HISS gives H interstitial in amorphous In-Ga-Zn-O (In:Ga:Zn = 3:1:1) (mean across samples, E<sub>F</sub> at CBM, reservoir ½H<sub>2</sub>) (remark: a learned potential made the glass; not checked against measurements) a lowest defect formation energy over all sites, charge state +1 of -1.03 eV and an energy of formation at the most favourable site (charge -1, only the hydride included at -1) of 0.56 eV.